splitting of chemisorbed Al(CH$_3$)Cl into adsorbed Al(CH$_3$) and a chlorine adatom on Al-terminated Al$_3$Ti(110); rev-vdW-DF2 (remark: this method puts whole depositions too far uphill); ΔE of reaction with adsorbates at infinite separation: 0.25 eV
W(110) with a terrace F density of 0.9 per nm², etch step *WO2 + *F → WO2F(g) (the W is an adatom, and takes F from the terrace), 1.13 nm^2 surface supercell; RPBE//r²SCAN+rVV10 (remark: not checked against measurements; the open-shell product is less sure); overall reaction energy to the desorbed products: 3.64 eV; E$_{des}$ of the gaseous product: 3.85 eV
cyclo[C(CH$_2$)CHCHCHCH](ads) + O(ads) → cyclo[C(CH)CHCHCHCH](ads) + OH(ads) on Ir(211); RPBE//rev-vdW-DF2 (remark: not checked against measurements); ΔE of reaction with adsorbates at infinite separation: 0.57 eV
splitting of chemisorbed SiFI into adsorbed SiF and an iodine adatom on Si-terminated Mo$_3$Si(110); rev-vdW-DF2 (remark: not checked against measurements); ΔE of reaction with adsorbates at infinite separation: -0.07 eV
amorphous Si$_3$N$_4$ film surface with NH$_2$ and NH site densities of 4.3 and 4.3 nm⁻², respectively, reaction N-H* + SiMe2(nOct)(NMe2) → N-SiMe2(nOct)* + HNMe2 (SiMe2(nOct)(NMe2) = (dimethylamino)dimethyl(octyl)silane), simulation cell cross-section 2.33 nm²; HSE06-D3(BJ)//r²SCAN+rVV10 (remark: not checked against measurements; its edge-sharing tetrahedra may be unusually reactive; one patch of a glass that a learned potential made; the slab has a lower form); reaction energy before product desorption, relative to the separated reactants: -1.60 eV; reaction energy from the separated reactants to the separated products: -1.03 eV; by-product desorption energy: 0.57 eV
a-SiO$_2$ with a surface OH coverage of 4.1 per nm², reaction [C2H2N3]* + Ru(tmm)(CO)3 → [C2H2N3]Ru(tmm)(CO)2* + CO (Ru(tmm)(CO)3 = tricarbonyl(trimethylenemethane)ruthenium) at a full inhibitor layer of 1,2,4-triazole (bound by triazole + OH* → C2H2N3* + H2O; 3.4 per nm²), less one molecule per cell,, simulation cell cross-section 1.45 nm²; rev-vdW-DF2//r²SCAN+rVV10 (remark: not checked against measurements; one patch of a glass that a learned potential made; the slab has a lower form); reaction energy before product desorption, relative to the separated reactants: 0.43 eV; reaction energy from the separated reactants to the separated products: 0.62 eV
amorphous Si$_{46}$N$_{32}$C$_{26}$H$_{28}$ (SiCN:H, [H] = 21 at.%), reaction Si-N + NH3 → Si-NH2 + H-N of one molecule with one Si-N bond, for a single 1.84 Å bond selected for its low transition-state energy, attacked Si coordinated by 1 N and 3 C, leaving N by 3 Si at 84° and 132° to that bond; r²SCAN on r²SCAN+rVV10 geometries (remark: the same calculation in r2SCAN+rVV10 missed its lab check on reaction energies; the glass is a bond-switching model; this glass's gap and easiest reactions may be those of defects); energy of reaction from the separated gas molecule and glass, negative when energetically favored: -0.69 eV
reaction Co(cyclo[C(CHCH3)CHCHCHCH])(EtCp)* → Co(EtCp)* + cyclo[C(CHCH3)CHCHCHCH]* on Si-terminated CoSi2(111); rev-vdW-DF2 (remark: this method puts whole depositions too far uphill); ΔE of reaction with adsorbates at infinite separation: -1.44 eV
surface reaction SiO_ads → O_ads + Si_ads on the Si termination of PtSi(011) (unit cell with b < a < c); optB88-vdW//rev-vdW-DF2 (remark: not checked against measurements; the surface itself rearranges); ΔE of reaction with adsorbates at infinite separation: 0.92 eV
Ta(CH$_3$O)$_2$(NH$_3$)* → Ta(CH$_3$O)$_2$* + NH$_3$* on TaN(10$\bar{1}$1) (ε phase, N-term.); RPBE//rev-vdW-DF2 (remark: this method puts whole depositions too far uphill); ΔE of reaction with adsorbates at infinite separation: -0.72 eV
reaction Hf(N(CH3)2)2(NH2)* → Hf(N(CH3)2)(NH2)* + N(CH3)2* on Hf/N-terminated HfN(100); optB88-vdW//rev-vdW-DF2 (remark: this method puts whole depositions too far uphill; the program warned about an electronic state); ΔE of reaction with adsorbates at infinite separation: 0.14 eV
the reaction Al(CH3CH(CH2)CH3)* → Al* + CH3CH(CH2)CH3* on Al/Ir-terminated IrAl(110); rev-vdW-DF2 (remark: this method puts whole depositions too far uphill); ΔE of reaction with adsorbates at infinite separation: 0.69 eV
bare TiN(100), reaction Hthd → thd* + H* (by O-H scission, with the H going to the surface's N; Hthd = 2,2,6,6-tetramethyl-3,5-heptanedione (enol)), 1.78 nm² cell; rev-vdW-DF2//r²SCAN+rVV10 (remark: not checked against measurements); reaction energy before product desorption, relative to the separated reactants: -1.64 eV
*CH$_3$C(O)CHC(O)CH$_2$O → *CH$_3$C(O)CHC(O)CHO + *H over Cu(111); RPBE//rev-vdW-DF2 (remark: not checked against measurements); ΔE of reaction with adsorbates at infinite separation: 0.54 eV
otherwise clean Si(001)-2×1, reaction I* + H* → HI(g) (recombinative desorption) at the two atoms of one dimer (Ge-I and Ge-H), 2.36 nm² cell; rev-vdW-DF2//r²SCAN+rVV10 (remark: not checked against measurements); reaction energy ΔE$_r$ to the isolated products: 1.98 eV; pre-desorption reaction energy (to adsorbed products): 1.45 eV; product desorption energy: 0.53 eV
surface reaction MoH* + H* = Mo* + H$_2$* on the (321) facet of Mo; optB88-vdW//rev-vdW-DF2 (remark: this method puts whole depositions too far uphill); ΔE of reaction with adsorbates at infinite separation: 1.00 eV
Cu$_2$O(100) model of the Cu native oxide, with 5.6 bridging OH sites per nm², reaction RuCp2 → C10H9Ru* + H* (by C-H scission, and then H2O leaves to the gas, taking the surface's OH with it; RuCp2 = bis(cyclopentadienyl)ruthenium), simulation cell cross-section 1.43 nm²; rev-vdW-DF2//r²SCAN+rVV10 (remark: not checked against measurements; the gaseous product is hardly bound there); reaction energy before product desorption, relative to the separated reactants: 0.41 eV
H-covered 4H-SiC(0001) with bilayer steps, apart from the reacting sites, reaction Al(CH3)3(g) → Al(CH3)2* + CH3* (dissociative adsorption; Al(CH3)2 goes to the C atom and CH3 to the Si atom) at an atom of a step's edge and a top atom bonded to it (bare C and bare Si), periodic surface cell, 2.62 nm²; RPBE//r²SCAN+rVV10 (remark: not checked against measurements); reaction energy relative to the separated reactants: -2.10 eV
H-terminated Si(100)-(2×1) (one H per dimer atom), etch step F2(g) → F (on a further Si and a further Si) + F (on a further Si), with the surface's Si-Si and Si-Si parted (the first reaction of F2 near the Si-O back bond of (*O)2(*SiH)SiH; O inserted in two of its back bonds), supercell cross-section 1.18 nm²; r²SCAN+rVV10 (remark: not checked against measurements); reaction energy from separated reactants to product: -5.60 eV
MoI$_3$* → MoI$_2$* + I* on the Mo/Si-terminated (110) surface of tetragonal MoSi$_2$; optB88-vdW//rev-vdW-DF2 (remark: this method puts whole depositions too far uphill); ΔE of reaction with adsorbates at infinite separation: 0.26 eV
a-Al$_2$O$_3$ with a surface OH coverage of 7.2 per nm², reaction [CHO2]* + Mo(CO)6 → [CHO2]Mo(CO)5* + CO at a full inhibitor layer of HCOOH (bound by HCOOH + OH* → CHO2* + H2O; 4.5 per nm²), less one molecule per cell,, simulation cell cross-section 1.11 nm²; optB88-vdW//r²SCAN+rVV10 (remark: not checked against measurements; one patch of a glass that a learned potential made; the slab has a lower form); reaction energy before product desorption, relative to the separated reactants: 0.03 eV; reaction energy from the separated reactants to the separated products: 0.05 eV
Al(C$_2$H$_5$)$_3$Br* decomposition to Al(C$_2$H$_5$)$_2$Br* + C$_2$H$_5$* on an Al-terminated γ-TiAl(110) slab; r²SCAN+rVV10//rev-vdW-DF2 (remark: this method puts whole depositions too far uphill; the slab's lower magnetic state isn't used); ΔE of reaction with adsorbates at infinite separation: -0.56 eV
surface reaction H$_2$O_ads → OH_ads + H_ads on Ru(0001) with 7.9 × 10¹⁴ cm⁻² of preadsorbed O, cell cross-section 1.02 nm^2; RPBE//rev-vdW-DF2 (remark: not checked against measurements); ΔE of reaction with adsorbates at infinite separation: 0.71 eV
loss of one F atom from adsorbed SiFCH3 to the Co/Si-terminated CoSi(100) surface, leaving SiCH3* and F*; RPBE//rev-vdW-DF2 (remark: not checked against measurements); ΔE of reaction with adsorbates at infinite separation: 0.33 eV
the reaction NH3* + O* → NH2* + OH* on Al/Ni-terminated NiAl(110); optB88-vdW//rev-vdW-DF2 (remark: not checked against measurements); ΔE of reaction with adsorbates at infinite separation: 0.50 eV
glassy AlN, reaction Al-N + H2O → Al-OH + H-N of one molecule with one Al-N bond, for one representative 1.87 Å Al–N bond, attacked Al coordinated by 4 N, leaving N by 3 Al, at 110° and 114° to the breaking bond; PBE0-D3(BJ) on r²SCAN+rVV10 geometries (remark: the same calculation in r2SCAN+rVV10 missed its lab check on reaction energies; a learned potential made the glass; other bonds change too; the search is unsure in glasses with a metal; the molecule falls apart with no barrier; the attacked bond doesn't fully break); energy of reaction from the separated gas molecule and glass, negative when energetically favored: -0.19 eV
Re(0001) with a terrace O density of 8.6 per nm², etch step *ReO2 + *O → ReO3(g) (the Re is an adatom, and takes O from the terrace), 1.05 nm^2 surface supercell; rev-vdW-DF2//r²SCAN+rVV10 (remark: not checked against measurements); energy change of the surface reaction up to the adsorbed products, without desorption: 0.67 eV; energy change to the adsorbed product in its lowest-energy binding mode found: 0.56 eV
amorphous Ta$_2$O$_5$ at 4.7 OH per nm² with surface O-MoF$_5$* formed via O-H* + MoF$_6$ → O-MoF$_5$* + HF, reaction MoF5* + H2 → MoHF4* + HF, simulation cell cross-section 1.27 nm²; optB88-vdW//r²SCAN+rVV10 (remark: not checked against measurements; one patch of a glass that a learned potential made; the precursor's own reaction is doubtful; the slab has a lower form); reaction energy from the separated reactants to the separated products: 1.20 eV
the reaction CH2CH* → CH2C* + H* on Al-terminated RuAl(100); r²SCAN+rVV10//rev-vdW-DF2 (remark: not checked against measurements); ΔE of reaction with adsorbates at infinite separation: 0.78 eV
amorphous RuO$_2$ film on Ru(0001) bearing 3.8 OH/nm² (model of the native oxide on Ru), reaction OH* + H2 → H* + H2O, simulation cell cross-section 1.57 nm²; r²SCAN+rVV10 (remark: not checked against measurements; one patch of a glass that a learned potential made); reaction energy before product desorption, relative to the separated reactants: -0.89 eV; reaction energy from the separated reactants to the separated products: 0.39 eV; by-product desorption energy: 1.27 eV
bare WC(0001), ending in W, reaction HfCl4 → HfCl3* + Cl*, simulation cell cross-section 0.88 nm²; RPBE//r²SCAN+rVV10 (remark: not checked against measurements); reaction energy before product desorption, relative to the separated reactants: -0.82 eV
the reaction CHOH* → CH* + OH* on Rh(111); RPBE//rev-vdW-DF2 (remark: not checked against measurements); ΔE of reaction with adsorbates at infinite separation: -0.36 eV